First-principles data

According to BEEF-vdW on rev-vdW-DF2 geometries, an ordered monolayer of the thiol C6HF5S (R-SH → RS* + H*, R = pentafluorophenyl, H* on a surface anion) on unpassivated (110) face of rutile-structured SnO<sub>2</sub> (3.11 molecules/nm², 2 per cell) (remark: this kind of calculation missed its lab check; sensitive to the slab's thickness; such changes were mostly too negative) has a change in work function on coating (the step in the vacuum level, with no band bending) of -0.11 eV.
At the r2SCAN+rVV10 level, an N atom (in C4H12NSi; bonded to 2 C and Si, and to Hf of the surface) of the adsorbed product of the step O-H* + SiH2(NEt2)2 → O-SiH2(NEt2)* + HNEt2 on hydroxylated monoclinic HfO2(-111), with 2.3 terminal OH, 2.3 bridging OH and 2.3 H2O per nm² (coverage 0.76 per nm²) (remark: the product may have lower forms) shows a shortest bond length N-C of 1.48 Å, a longest bond length N-C of 1.50 Å, a bond length N-Si of 1.78 Å, a bond length N-Hf (to the surface) of 2.78 Å and a height above the adsorbate-free surface's top heavy atom of 0.8 Å.
At the DD-r2SCAN level, Cr<sub>Al</sub> in aluminum arsenide (AlAs) (overall spin moment 3 μB when the defect charge is 0, 4 μB when it is -1) (remark: such barriers missed their lab check, and real ones can be far lower) shows a classical capture barrier from the configuration-coordinate curves (electron capture at charge 0) of 1.94 eV, a Marcus capture barrier (electron capture at charge 0) of 1.27 eV and a Marcus capture barrier (hole capture at charge -1) of 1.28 eV.
At the r2SCAN+rVV10 level, the reaction As4(g) → As4* (adsorption of a growth species) on clean c(4×4)α-reconstructed GaAs(001) surface (in-plane supercell area 1.28 nm²) (remark: not checked against measurements) shows an adsorption energy (negative if bound) of -1.03 eV.
According to ωB97M-V/SMD//B3LYP-D4, the first TS of aqueous Si–N scission in the silicon nitride cluster model Si(OH)3–NHSi(OH)3 by H3PO4 with H3O⁺ (3 further explicit waters, etchant at 1 mol/L, its parts already together, associative path; at this point: Si-O forms) has a Si-N Wiberg bond order (bond to the leaving group) of 0.56, an intrinsic atomic orbital charge on the central Si of 1.91 e, an intrinsic atomic orbital charge on the leaving N of -0.97 e and a Si-O Wiberg bond order (forming bond) of 0.08.
At the optB88-vdW//rev-vdW-DF2 level, the reaction Ni(CH3CH(CH3)NCHCHNC(CH3)CH3)* → Ni* + CH3CH(CH3)NCHCHNC(CH3)CH3* on Ni/Si-terminated NiSi(010) (axes b < a < c) (remark: the same calculation in rev-vdW-DF2 missed its lab check; only an estimate, as no saddle converged) shows an activation barrier from the adsorbed reactant of 1.00 eV.
At the PBE0-D3(BJ)//ωB97X-D3(BJ) level, ion-pair dissociation of gaseous YCl<sub>3</sub>(thf) by electron impact into YCl<sub>2</sub>(thf)⁺ and Cl⁻ (thf: tetrahydrofuran) (remark: not checked against measurements) shows a thermochemical threshold energy at 0 K of 7.33 eV.
According to rev-vdW-DF2, the band of the O-H stretch of weakly hydrogen-bonded OH bonded to Hf and Si (one mode per cell) at the reacting site after the step Ge-O-H* + Hf(NMe2)4 → Ge-O-Hf(NMe2)3* + HNMe2 (earlier: GeCl4 binds at O-H and loses Cl as HCl, then H2O replaces the grafted group's Cl with OH, releasing HCl (three times)) on α-cristobalite SiO2(101) with 4.9 single silanols per nm² (1.6 nm² cell) (remark: the product may have lower forms) has a mean length of the stretching bonds of 0.982 Å.
At the DFT-HSE06 level, Zr<sub>Al</sub> in aluminum nitride (AlN) (charge 0, spin 1/2, about Cs symmetry, nucleus: N with 3 Al at 1.85 to 1.87 Å and 1 Zr at 2.13 Å, 2.13 Å from the atom with the most spin) shows a principal ¹⁴N hyperfine value (smallest in size) of -2.47 MHz, a principal ¹⁴N hyperfine value (middle in size) of -2.72 MHz, a principal ¹⁴N hyperfine value (largest in size) of 3.73 MHz and a core-polarization part of the isotropic ¹⁴N hyperfine coupling of -1.10 MHz.
At the G0W0@r2SCAN + r2SCAN relaxation energies level, interstitial Al in ZrSiO4 [I41/amd] (remark: a lower state may be missing; the host's gap may be too narrow; the carriers probably lie mostly on the host's atoms; not converged with the cell's size; not checked against measurements) shows a transition level above valence band (+1/0) of 6.23 eV.
At the DD-PBE0 on HSE06 geometries level, a nearest-neighbor Si<sub>Hf</sub>–Si<sub>Hf</sub> pair in ordered Hf<sub>0.5</sub>Zr<sub>0.5</sub>O<sub>2</sub> [#7] (polar orthorhombic phase, Hf and Zr in alternate (001) planes, charge -1, spin 1/2, about C1 symmetry, nucleus: Si with 5 O at 1.71 to 1.83 Å, part of the defect, 6.45 Å from the atom with the most spin) (remark: this charge is never the stable one) shows a net spin on the atom (in its Voronoi cell) of 0.000 electrons.
According to DFT-HSE06, N on O's site next to N on O's site in hexagonal La2O3 [P-3m1] (charge -1, spin 1/2, on the O site with 6 La at a mean 2.73 Å and the O site with 4 La at a mean 2.39 Å, about Cs symmetry, nucleus: La with 2 N at 2.34 to 2.78 Å and 5 O at 2.37 to 2.83 Å, 2.78 Å from the atom with the most spin, mean of 2 alike) (remark: this charge is never the stable one) has a net spin on the atom (in its Voronoi cell) of 0.007 electrons, a net p spin on the atom (in its PAW sphere) of 0.003 electrons and a net f spin on the atom (in its PAW sphere) of 0.003 electrons.
At the LAK on r2SCAN+rVV10 geometries level, substitutionally doped 2H-MoS<sub>2</sub> (P63/mmc, Zr on Mo, site fraction 12.5%, N_Zr = 2.3×10²¹ cm⁻³) (layered crystal in bulk form, neutral dopant superlattice, r2SCAN+rVV10 cell parameters of the undoped host, SOC excluded) (remark: the same calculation in HSE06 missed its lab check) shows a calculated change in the band gap (undoped host with as many holes in jellium) of 0.013 eV, an optical effective mass (undoped host with as many holes in jellium) of 1.11 m_e and a unscreened plasma energy (undoped host with as many holes in jellium) of 2.39 eV.
According to r2SCAN+rVV10, F-bearing a-Al<sub>2</sub>O<sub>3</sub> + 7.2 HF(ads)/nm² in a rearranged geometry (1.11 nm² slab cell) (remark: a rebuilt layer, which a real surface needn't reach; one patch of a glass that a learned potential made) has a lowest unoccupied level of the slab's upper half (relative to vacuum) of -2.39 eV.
At the PBEsol ΔSCF on HSE06 geometries level, a Ga atom (bonded to 2 O at 1.83 to 2.06 Å and 2 N at 1.90 Å; 2.0 Å from the defect's centre; 0.8 Å into the GaN from the interface at the Ga face (0001) of GaN) at an N vacancy (charge +3; 1.3 Å into the GaN from the interface at the Ga face (0001) of GaN) in a stack of SiO<sub>2</sub>/GaN (polar faces) (remark: atoms' shifts narrowly missed their lab check; one small model of the interface; includes a wider rearrangement of the stack; atoms move off their sites) shows a final-state (screening) part of the Ga 2p shift (relative to the mean line inside the GaN without the defect) of 0.31 eV.
At the rev-vdW-DF2 level, the dissociation of adsorbed RhCl(CO)<sub>2</sub> into adsorbed Rh(CO)<sub>2</sub> and adsorbed Cl on the Si-terminated (011) surface of MnP-type RhSi (b < a < c setting) precovered with 12.6 H per nm² (slab cell with a surface area of 1.58 nm²) (remark: the layer rearranges into a higher form than its reference, and a lower one may exist) shows a Rh-Cl distance in the transition state (breaking bond) of 3.03 Å, a magnitude of the transition state's imaginary frequency (rigid slab) of 74 cm-1, a net Bader charge on the adsorbate in the transition state of -0.97 e and a zero-point correction to the forward barrier of -0.03 eV.